{"compound": "RhTcSc₂", "space_group": "#225", "method": "r²SCAN", "E_f [eV per atom]": -0.55}
{"compound": "MnCoLi₃O₅", "space_group": "#12", "method": "r2SCAN+U", "E_f [eV per atom]": -1.98}
{"compound": "Yb₇Ho₂O₁₀", "space_group": "#63", "method": "r²SCAN", "E_f [eV per atom]": -3.34}
{"compound": "PdAu2O4", "space_group": "P4/m", "method": "r²SCAN", "E_f [eV per atom]": -0.29}
{"compound": "ScBe2", "space_group": "Fd-3m", "method": "r²SCAN", "E_f [eV per atom]": -0.10}
{"compound": "La4Y2B2N7", "space_group": "C2/m", "method": "r2SCAN+rVV10", "E_f [eV per atom]": -1.61}
{"compound": "Zr₂Ba₂O₅", "space_group": "#123", "method": "r²SCAN", "E_f [eV per atom]": -3.27}
{"compound": "rubidium scandium double tungstate (RbScW₂O₈)", "space_group": "#164", "method": "r²SCAN", "E_f [eV per atom]": -2.69}
{"compound": "Ca₅P₈", "space_group": "#2", "method": "r2SCAN+rVV10", "E_f [eV per atom]": -1.07}
{"compound": "GaCu₂Mg", "space_group": "#225", "method": "PBE", "E_f [eV per atom]": -0.14}
{"compound": "LiSbS2", "space_group": "R-3", "method": "r²SCAN", "E_f [eV per atom]": -0.77}
{"compound": "2H-cuprous aluminate", "method": "r²SCAN", "E_f [eV per atom]": -2.29}
{"compound": "calcium indate (CaIn₂O₄)", "space_group": "#12", "method": "r²SCAN", "E_f [eV per atom]": -2.21}
{"compound": "InZnPS", "space_group": "#31", "method": "HSE06", "E_f [eV per atom]": -0.61}
{"compound": "GaSr₂Ge", "space_group": "#38", "method": "r²SCAN", "E_f [eV per atom]": -0.65}
{"compound": "ReNb₃", "space_group": "#71", "method": "r²SCAN", "E_f [eV per atom]": -0.23}
{"compound": "GaSi2N2", "space_group": "P-3m1", "method": "r2SCAN+rVV10", "E_f [eV per atom]": -0.62}
{"compound": "LaOs2B2", "space_group": "Fddd", "method": "r2SCAN+rVV10", "E_f [eV per atom]": -0.49}
{"compound": "KTiO(BO3)", "space_group": "P3c1", "method": "r²SCAN", "E_f [eV per atom]": -2.80}
{"compound": "Al₃AuPt₂Th₃", "space_group": "#189", "method": "r²SCAN", "E_f [eV per atom]": -0.97}
{"compound": "Ba4Sb3Te5F7", "space_group": "P3m1", "method": "r2SCAN+rVV10", "E_f [eV per atom]": -2.47}
{"compound": "InNaS₂", "space_group": "#122", "method": "r²SCAN", "E_f [eV per atom]": -1.07}
{"compound": "LiSr3Pd2H9", "space_group": "P4/mmm", "method": "r²SCAN", "E_f [eV per atom]": -0.58}
{"compound": "NbLiNa₂O₄", "space_group": "#13", "method": "r²SCAN", "E_f [eV per atom]": -2.49}
{"compound": "CaNi4B4", "space_group": "P42/nmc", "method": "r²SCAN", "E_f [eV per atom]": -0.32}
{"compound": "Li2UO4", "space_group": "C2/m", "experiment": "Li2UO4 (Pnma): formation enthalpy -1968.2 kJ/mol (298.15 K)", "method": "r²SCAN", "E_f [eV per atom]": -2.90}
{"compound": "Zn₂Mg₃Ba", "space_group": "#191", "method": "r²SCAN", "E_f [eV per atom]": -0.13}
{"compound": "NaAlP2S6", "space_group": "P-31c", "method": "r2SCAN+rVV10", "E_f [eV per atom]": -0.75}
{"compound": "GaZn₃Li₂", "space_group": "#194", "method": "r²SCAN", "E_f [eV per atom]": -0.23}
{"compound": "Pt₃NdB₂", "space_group": "#191", "method": "r²SCAN", "E_f [eV per atom]": -0.60}
{"compound": "β-GaSe", "space_group": "P63/mmc", "experiment": "GaSe (phase not stated): formation enthalpy -158.99 kJ/mol (298 K)", "method": "r2SCAN+D4", "E_f [eV per atom]": -0.68}
{"compound": "bismuth scandate (BiScO₃)", "space_group": "#160", "method": "r²SCAN", "E_f [eV per atom]": -2.52}